First-principles data

1. gaseous CuMe, name: methylcopper: ωB97M-V//ωB97X-D3(BJ) ΔE for cation relaxation from the neutral equilibrium structure -0.09 eV, ΔE_relax (anion, neutral geometry → anion geometry) -0.01 eV
2. gaseous SiH(NsBu2), name: (di-sec-butylamido)hydridosilicon: ωB97M-V//ωB97X-D3(BJ) ΔE for cation relaxation from the neutral equilibrium structure -0.48 eV
3. gaseous Mo(EtCp)(NO), name: (ethylcyclopentadienyl)(nitrosyl)molybdenum: ωB97M-V//ωB97X-D3(BJ) (remark: a ground state's spin is unsure; spin-contaminated) ΔE for cation relaxation from the neutral equilibrium structure -0.30 eV
4. gaseous NiH, name: nickel monohydride: ωB97M-V//ωB97X-D3(BJ) ΔE for cation relaxation from the neutral equilibrium structure 0.00 eV
5. gaseous SnMe3Ph, name: trimethyl(phenyl)tin: ωB97M-V//ωB97X-D3(BJ) ΔE for cation relaxation from the neutral equilibrium structure -0.36 eV
6. gaseous BMe2(OEt), name: ethoxydimethylborane: ωB97M-V//ωB97X-D3(BJ) ΔE for cation relaxation from the neutral equilibrium structure -0.74 eV
7. gaseous RuH(PF3)4, name: hydridotetrakis(trifluorophosphine)ruthenium: ωB97M-V//ωB97X-D3(BJ) ΔE for cation relaxation from the neutral equilibrium structure -0.96 eV, ΔE_relax (anion, neutral geometry → anion geometry) -0.97 eV
8. gaseous GeH3(SMe), name: (methanethiolato)germane: ωB97M-V//ωB97X-D3(BJ) ΔE for cation relaxation from the neutral equilibrium structure -0.24 eV
9. gaseous Zr(OEt), name: ethoxozirconium: ωB97M-V//ωB97X-D3(BJ) ΔE for cation relaxation from the neutral equilibrium structure -0.05 eV, ΔE_relax (anion, neutral geometry → anion geometry) -0.11 eV
10. gaseous ZrEtCl, name: chloro(ethyl)zirconium: ωB97M-V//ωB97X-D3(BJ) (remark: a ground state's spin is unsure) ΔE for cation relaxation from the neutral equilibrium structure -0.11 eV, ΔE_relax (anion, neutral geometry → anion geometry) -0.11 eV
11. gaseous CHF=CH, name: 2-fluorovinyl radical: ωB97M-V//ωB97X-D3(BJ) change in cation energy upon geometry optimization from the neutral structure (cation rearranges) -2.01 eV, ΔE_relax (anion, neutral geometry → anion geometry) -0.58 eV
12. gaseous Ta(NtBu)(NEtMe)3, name: (tert-butylimido)tris(ethylmethylamido)tantalum (TBTEMT): ωB97M-V//ωB97X-D3(BJ) ΔE for cation relaxation from the neutral equilibrium structure -0.52 eV
13. gaseous PClBr2, name: dibromochlorophosphine: ωB97M-V//ωB97X-D3(BJ) ΔE for cation relaxation from the neutral equilibrium structure -0.55 eV, ΔE_relax (anion, neutral geometry → anion geometry) -1.46 eV
14. gaseous SiMe3(Me-amd), name: (N,N'-dimethylacetamidinato)trimethylsilane: ωB97M-V//ωB97X-D3(BJ) ΔE for cation relaxation from the neutral equilibrium structure -0.34 eV
15. gaseous RuMe(CO)2, name: dicarbonyl(methyl)ruthenium: ωB97M-V//ωB97X-D3(BJ) ΔE for cation relaxation from the neutral equilibrium structure -1.59 eV, ΔE_relax (anion, neutral geometry → anion geometry) -0.19 eV
16. gaseous YBr, name: yttrium monobromide: ωB97M-V//ωB97X-D3(BJ) ΔE for cation relaxation from the neutral equilibrium structure -0.03 eV, ΔE_relax (anion, neutral geometry → anion geometry) -0.14 eV
17. gaseous InCl2(AsH3), name: (arsine)dichloroindium: ωB97M-V//ωB97X-D3(BJ) ΔE for cation relaxation from the neutral equilibrium structure -1.16 eV, ΔE_relax (anion, neutral geometry → anion geometry) -0.93 eV
18. gaseous GaMe2(SiH3), name: dimethyl(silyl)gallium: ωB97M-V//ωB97X-D3(BJ) ΔE for cation relaxation from the neutral equilibrium structure -0.88 eV
19. gaseous OsS2, name: osmium disulfide: ωB97M-V//ωB97X-D3(BJ) (remark: spin-contaminated) ΔE for cation relaxation from the neutral equilibrium structure -0.17 eV
20. gaseous IrI3, name: iridium triiodide: ωB97M-V//ωB97X-D3(BJ) (remark: a ground state's spin is unsure) ΔE for cation relaxation from the neutral equilibrium structure -0.18 eV, ΔE_relax (anion, neutral geometry → anion geometry) -0.88 eV
21. gaseous BBr3(py), name: tribromo(pyridine)boron: ωB97M-V//ωB97X-D3(BJ) ΔE for cation relaxation from the neutral equilibrium structure -0.53 eV, ΔE_relax (anion, neutral geometry → anion geometry) -0.33 eV
22. gaseous Ga(dmae), name: (2-dimethylaminoethoxo)gallium: ωB97M-V//ωB97X-D3(BJ) ΔE for cation relaxation from the neutral equilibrium structure -0.43 eV
23. gaseous Ge(tBu)Cl3, name: (tert-butyl)trichlorogermane: ωB97M-V//ωB97X-D3(BJ) ΔE for cation relaxation from the neutral equilibrium structure -0.86 eV
24. gaseous ReO(OMe), name: methoxooxorhenium: ωB97M-V//ωB97X-D3(BJ) ΔE for cation relaxation from the neutral equilibrium structure -0.09 eV, ΔE_relax (anion, neutral geometry → anion geometry) -0.20 eV
25. gaseous In(MeCp), name: (methylcyclopentadienyl)indium: ωB97M-V//ωB97X-D3(BJ) (remark: a structure keeps a stray imaginary mode) ΔE for cation relaxation from the neutral equilibrium structure -0.52 eV
26. gaseous WCl2(NH2), name: amidodichlorotungsten: ωB97M-V//ωB97X-D3(BJ) (remark: a ground state's spin is unsure) ΔE for cation relaxation from the neutral equilibrium structure -0.34 eV, ΔE_relax (anion, neutral geometry → anion geometry) -0.02 eV
27. gaseous SeO2(OH)2, name: dihydroxodioxoselenium: ωB97M-V//ωB97X-D3(BJ) ΔE for cation relaxation from the neutral equilibrium structure -0.75 eV, ΔE_relax (anion, neutral geometry → anion geometry) -1.66 eV
28. gaseous Mo(NtBu)2Me, name: bis(tert-butylimido)(methyl)molybdenum: ωB97M-V//ωB97X-D3(BJ) ΔE for cation relaxation from the neutral equilibrium structure -0.43 eV
29. gaseous RuF2Cl2, name: dichlorodifluororuthenium: ωB97M-V//ωB97X-D3(BJ) (remark: a ground state's spin is unsure) ΔE for cation relaxation from the neutral equilibrium structure -0.32 eV, ΔE_relax (anion, neutral geometry → anion geometry) -1.32 eV
30. gaseous SiH3(NC4H8), name: (pyrrolidino)silane: ωB97M-V//ωB97X-D3(BJ) ΔE for cation relaxation from the neutral equilibrium structure -0.61 eV
31. gaseous ZrOCl2, name: dichlorooxozirconium: ωB97M-V//ωB97X-D3(BJ) ΔE for cation relaxation from the neutral equilibrium structure -0.79 eV, ΔE_relax (anion, neutral geometry → anion geometry) -0.16 eV
32. gaseous HfF4(NMe3), name: tetrafluoro(trimethylamine)hafnium: ωB97M-V//ωB97X-D3(BJ) cation relaxation energy, E(relaxed) − E(at neutral geometry), for a cation in loosely bound fragments -1.96 eV